First-principles data

| formula | space group | system | theory | harmonic average of the effective mass of holes over crystal directions [m₀] | strain energy per atom [meV atom⁻¹] | average in-plane normal stress (+ tensile, − compressive) [GPa] |
|---|---|---|---|---|---|---|
| Ga$_2$SeS | R3m | ε$_{biax}$ = +2% in the (0001) plane | r2SCAN+D3(BJ) | 0.373 | 7.292 | 2.553 |